First-principles data

- the reaction Ru(CH2CHCHCH2)(PhEt)(g) + 4 CH3CH(CH3)OH(g) → Ru(s) + 4 CH3C(CH3)O(g) + 6 C2H4(g), PhEt: ethylbenzene: r²SCAN+rVV10//rev-vdW-DF2 (remark: this method missed its lab check, putting depositions too far uphill) electronic reaction energy 4.52 eV, reaction free energy with each gas at 1 bar (200 °C) -0.43 eV, reaction free energy with each gas at 1 bar (300 °C) -1.34 eV, reaction free energy with each gas at 1 bar (400 °C) -2.23 eV
- reaction MoH2Cp2(g) + 13 O2(g) → Mo(s) + 10 CO2(g) + 6 H2O(g): optB88-vdW//rev-vdW-DF2 (remark: this method missed its lab check, putting depositions too far uphill) electronic reaction energy -55.07 eV, reaction free energy with each gas at 1 bar (200 °C) -55.70 eV, reaction free energy with each gas at 1 bar (300 °C) -55.94 eV, reaction free energy with each gas at 1 bar (400 °C) -56.19 eV
- reaction Cu(acac)2(g) + 2 Al(CH3)3(g) → Cu(s) + 2 Al(acac)(CH3)2(g) + 2 CH3(g), acac: acetylacetonate: rev-vdW-DF2 (remark: this method missed its lab check, putting depositions too far uphill) electronic reaction energy -1.61 eV, reaction free energy with each gas at 1 bar (200 °C) -2.19 eV, reaction free energy with each gas at 1 bar (300 °C) -2.29 eV, reaction free energy with each gas at 1 bar (400 °C) -2.39 eV
- the reaction Mo(C6H6)2(g) + 2 SiH3N(CH3)2(g) → MoSi2(s) + 2 C6H6(g) + 2 CH3NCH2(g) + 4 H2(g): optB88-vdW//rev-vdW-DF2 (remark: this method missed its lab check, putting depositions too far uphill) electronic reaction energy -0.01 eV, reaction free energy with each gas at 1 bar (200 °C) -3.46 eV, reaction free energy with each gas at 1 bar (300 °C) -4.08 eV, reaction free energy with each gas at 1 bar (400 °C) -4.71 eV
- reaction WH2Cp2(g) + 4/17 (CH3)3CNH2(g) → W(s) + 62/17 CH3CCH(g) + 2/17 N2(g): RPBE//rev-vdW-DF2 (remark: this method missed its lab check, putting depositions too far uphill) electronic reaction energy 4.02 eV, reaction free energy with each gas at 1 bar (200 °C) 1.44 eV, reaction free energy with each gas at 1 bar (300 °C) 0.93 eV, reaction free energy with each gas at 1 bar (400 °C) 0.43 eV
- reaction Zn(C2H5)2(g) + 1/2 [NiCl2]2(g) → Ni(s) + ZnCl2(g) + C2H4(g) + C2H6(g): rev-vdW-DF2 (remark: this method missed its lab check, putting depositions too far uphill) electronic reaction energy -2.36 eV, reaction free energy with each gas at 1 bar (200 °C) -3.12 eV, reaction free energy with each gas at 1 bar (300 °C) -3.27 eV, reaction free energy with each gas at 1 bar (400 °C) -3.41 eV